Simulation summary

NaMgCuF6 [P312, trigonal], neutral hydrogen interstitial, calculated in a cell of 27 atoms
functional: HISS
remark: doubtful
theoretical widest gap near the Fermi level: 4.081 eV

Ba2AuCu [Amm2]
functional: DFT (r2SCAN)
energy of formation: -0.39 eV per atom

Pd8Sn [I4/mmm, tetragonal]
functional: DFT (PBEsol)
elastic constant C33: 232.9 GPa
elastic constant C44: 78.87 GPa
Poisson's ratio (Hill average): 0.376
longitudinal speed of sound in a polycrystal: 4.709 km/s
transverse speed of sound in a polycrystal: 2.097 km/s
elastic Debye temperature: 285.6 K

Sc3Mn2PdGe3 [Amm2], (010) surface, 16.9 Å film
functional: DFT (r2SCAN)
remark: not the ground state
net moment: 0.89 μB per atom

In4NP2As(010) surface [Cm, monoclinic], film 10.1 angstroms in thickness
functional: SG4
remark: doubtful: it includes the strain energy of another functional's geometry
surface energy: 0.53 J/m²

LiCrSe2(11-20) surface [P-3m1, trigonal], film 10.9 angstroms in thickness
functional: LDA+U
net moment: 0.75 μB per atom

LuZn2 [Imma, orthorhombic]
functional: hybrid DFT (HSE06)
theoretical band gap: 0.00 eV

HfSe3 [P21/m], sheet, 1 layer
functional: rVV10
ionization potential: 5.43 eV

CsSnBi [P63mc, hexagonal]
functional: DFT (PBEsol)
remark: doubtful
mean electronic relative permittivity: 22.97
long-wavelength refractive index (mean over directions): 4.793

Sr2In2O5, (100) film, about 14 Å thick (on the ordered crystal's own axes)
functional: DFT (PBEsol)
lattice constant a: 4.103 Å
lattice constant b: 6.692 Å
mean distance to the nearest neighbour: 2.223 Å
height between the outermost atoms: 12.36 Å

Mn3FeC4 [Pmm2]
functional: hybrid DFT (HSE06)
remark: doubtful: the cell isn't fully relaxed
theoretical band gap: 0.00 eV

Ba2Pt3Ga [Pmm2, orthorhombic]
functional: DFT (LDA)
density of states within about 0.4 eV of the Fermi level: 0.514 states/eV per atom

ScFeSi(100) surface [I4/mmm, tetragonal], film 3.8 angstroms in thickness
functional: PBEsol+DMFT
largest lasting moment of a d shell in the paramagnet: 1.873 μB
largest instantaneous moment of a d shell: 2.317 μB

thortveitite-type scandium pyrogermanate [C2/m, monoclinic], carbon-for-germanium substitution, site fraction 1/6
functional: hybrid DFT (HSE06)
substitution energy: 3.17 eV

Cd4Sn2SeS7 [Pm, monoclinic]
functional: PET-MAD-S 1.6 (machine-learned potential)
energy of formation: -0.66 eV per atom

YB [R-3m, rhombohedral]
functional: r²SCAN+SOC
density of states within about 0.4 eV of the Fermi level: 0.701 states/eV per atom